DFT results

methylated amorphous SiO2 with 2.8 × 10¹⁴ Si-CH3/cm² and 1.4 × 10¹⁴ OH/cm² (SiOCH model), (2,4-dimethylpentadienyl)(ethylcyclopentadienyl)ruthenium adsorbed on a full inhibitor layer of acetic acid (bound by AcOH + OH* → C2H3O2* + H2O; 0.7 per nm²), 1.45 nm² cell, gas at 10 Pa; transition-state theory on optB88-vdW//r2SCAN+rVV10 (remark: not checked against measurements; one patch of a glass that a learned potential made; the slab may have a lower form; with estimated vibrations); log10 of the equilibrium fractional coverage by the intact molecule at 250 °C, ignoring reactions -7.2
bare Mo(110), Mo(C6H6)2 adsorbed on a full inhibitor layer of butanethiol (bound by BuSH → C4H9S* + ½ H2; 5.9 per nm²), less one molecule per cell,, 1.54 nm² cell, gas at 10 Pa; transition-state theory on optB88-vdW//r2SCAN+rVV10 (remark: not checked against measurements; a structure isn't fully relaxed; with estimated vibrations); log10 of the equilibrium fractional coverage by the intact molecule at 250 °C, ignoring reactions -6.1
a-Si3N4 with 4.3 NH2/nm² and 4.3 NH/nm², Mo(CO)6 adsorbed on a full inhibitor layer of butylamine (bound by BuNH2 → C4H11N*; 1.7 per nm²), less one molecule per cell,, 1.16 nm² cell, gas at 10 Pa; transition-state theory on optB88-vdW//r2SCAN+rVV10 (remark: not checked against measurements; one patch of a glass that a learned potential made; the slab has a lower form; with estimated vibrations); log10 of the equilibrium fractional coverage by the intact molecule at 250 °C, ignoring reactions -6.0
Ru(0001) (clean surface), tricarbonyl(1,3-cyclohexadiene)ruthenium adsorbed, 1.01 nm² cell, gas at 10 Pa; transition-state theory on r2SCAN+rVV10; log10 of the equilibrium fractional coverage by the intact molecule at 250 °C, ignoring reactions 0.0
amorphous Al2O3 surface bearing 7.2 OH groups per nm², Mo(CO)6 adsorbed on a full inhibitor layer of acetic acid (bound by AcOH + OH* → C2H3O2* + H2O; 5.4 per nm²), less one molecule per cell,, 1.11 nm² cell, gas at 10 Pa; transition-state theory on HSE06-D3(BJ)//r2SCAN+rVV10 (remark: not checked against measurements; one patch of a glass that a learned potential made; the reference layer relaxed to a lower form; the slab has a lower form; with estimated vibrations); log10 of the equilibrium fractional coverage by the intact molecule at 250 °C, ignoring reactions -6.2
W(110) (clean surface), tricarbonyl(trimethylenemethane)ruthenium adsorbed on a full inhibitor layer of butanethiol (bound by BuSH → C4H9* + S* + ½ H2; 2.7 per nm²), less one molecule per cell,, 1.48 nm² cell, gas at 10 Pa; transition-state theory on rev-vdW-DF2//r2SCAN+rVV10 (remark: not checked against measurements; the inhibitors move aside, over an unknown barrier; with estimated vibrations); log10 of the equilibrium fractional coverage by the intact molecule at 250 °C, ignoring reactions 0.0
Co(0001) (clean surface), HfCl4 adsorbed on a full inhibitor layer of acetic acid (bound by AcOH → C2H3O2* + ½ H2; 6.8 per nm²), 1.47 nm² cell, gas at 10 Pa; transition-state theory on rev-vdW-DF2//r2SCAN+rVV10 (remark: not checked against measurements; with estimated vibrations); log10 of the equilibrium fractional coverage by the intact molecule at 250 °C, ignoring reactions -10.6
pristine (100) surface of TiN, bis(cyclopentadienyl)ruthenium adsorbed on a full inhibitor layer of acetic acid (bound by AcOH → C2H3O2* + ½ H2; 5.6 per nm²), less one molecule per cell,, 1.78 nm² cell, gas at 10 Pa; transition-state theory on rev-vdW-DF2//r2SCAN+rVV10 (remark: not checked against measurements; with estimated vibrations); log10 of the equilibrium fractional coverage by the intact molecule at 250 °C, ignoring reactions -4.4
pristine C54-TiSi2(001), MoO2Cl2 adsorbed on a full inhibitor layer of 3-hexyne (bound by hexyne → C6H9* + H*; 2.6 per nm²), 1.57 nm² cell, gas at 10 Pa; transition-state theory on optB88-vdW//r2SCAN+rVV10 (remark: not checked against measurements; the slab has a lower form; with estimated vibrations); log10 of the equilibrium fractional coverage by the intact molecule at 400 °C, ignoring reactions 0.0
bare amorphous HfO2 surface, MoOCl4 adsorbed, 1.19 nm² cell, gas at 10 Pa; transition-state theory on optB88-vdW//r2SCAN+rVV10 (remark: not checked against measurements; one patch of a glass that a learned potential made; the adsorbed molecule has a nearly broken bond); log10 of the equilibrium fractional coverage by the intact molecule at 250 °C, ignoring reactions 0.0
Cu2O(100) with 5.6 bridging OH/nm² (model of native copper oxide), tricarbonyl(trimethylenemethane)ruthenium adsorbed on a full inhibitor layer of ethanol (bound by EtOH + OH* → C2H5O* + H2O; 5.6 per nm²), 1.43 nm² cell, gas at 10 Pa; transition-state theory on r2SCAN+rVV10 (remark: not checked against measurements; with estimated vibrations); log10 of the equilibrium fractional coverage by the intact molecule at 250 °C, ignoring reactions -10.7
Pt(111) (clean surface), MoCl5 adsorbed on a full inhibitor layer of acetylacetone (enol) (bound by Hacac → C5H7O2* + ½ H2; 2.4 per nm²), 1.67 nm² cell, gas at 10 Pa; transition-state theory on optB88-vdW//r2SCAN+rVV10 (remark: not checked against measurements; with estimated vibrations); log10 of the equilibrium fractional coverage by the intact molecule at 400 °C, ignoring reactions -7.9
amorphous Ta2O5 surface bearing 4.7 OH groups per nm², bis(ethylcyclopentadienyl)ruthenium adsorbed on a full inhibitor layer of bis(dimethylamino)dimethylsilane (bound by SiMe2(NMe2)2 + H* → SiC4H12N* + C2H7N; 3.1 per nm²), less one molecule per cell,, 1.27 nm² cell, gas at 10 Pa; transition-state theory on ωB97M-V//r2SCAN+rVV10 (remark: not checked against measurements; one patch of a glass that a learned potential made; the slab has a lower form; with estimated vibrations); log10 of the equilibrium fractional coverage by the intact molecule at 250 °C, ignoring reactions -7.0
hydroxylated monoclinic ZrO2(-111), with 4.5 bridging OH per nm², HfCl4 adsorbed on a full inhibitor layer of butanethiol (bound by BuSH + OH* → C4H9S* + H2O; 3.0 per nm²), less one molecule per cell,, 1.33 nm² cell, gas at 10 Pa; transition-state theory on r2SCAN+rVV10 (remark: not checked against measurements; with estimated vibrations); log10 of the equilibrium fractional coverage by the intact molecule at 250 °C, ignoring reactions 0.0
bare Si0.5Ge0.5(100), with buckled dimers (p(2×2)), SiHCl3 adsorbed, 1.22 nm² cell, gas at 10 Pa; transition-state theory on r2SCAN+rVV10 (remark: not checked against measurements; one random arrangement of the alloy); log10 of the equilibrium fractional coverage by the intact molecule at 250 °C, ignoring reactions -8.4
AlN(0001), with NH2 on three in four of the top Al atoms and NH3 on the rest, bis(2,4-dimethylpentadienyl)ruthenium adsorbed, 1.00 nm² cell, gas at 10 Pa; transition-state theory on ωB97M-V//r2SCAN+rVV10 (remark: not checked against measurements; the polar slab has an unscreened field); log10 of the equilibrium fractional coverage by the intact molecule at 250 °C, ignoring reactions -6.1
fully OH-covered 4H-SiC(0001) with one OH on each top Si site, butanethiol adsorbed, 0.98 nm² cell, gas at 10 Pa; transition-state theory on optB88-vdW//r2SCAN+rVV10 (remark: not checked against measurements; on the hexagonally stacked one of this polytype's two terraces); log10 of the equilibrium fractional coverage by the intact molecule at 250 °C, ignoring reactions -7.7
Cu(111) (clean surface), tricarbonyl(2,3-dimethylbutadiene)ruthenium adsorbed on a full inhibitor layer of acetylacetone (enol) (bound by Hacac → C5H7O2* + ½ H2; 2.7 per nm²), less one molecule per cell,, 1.48 nm² cell, gas at 10 Pa; transition-state theory on r2SCAN+rVV10 (remark: not checked against measurements; the inhibitors move aside, over an unknown barrier; with estimated vibrations); log10 of the equilibrium fractional coverage by the intact molecule at 250 °C, ignoring reactions -5.4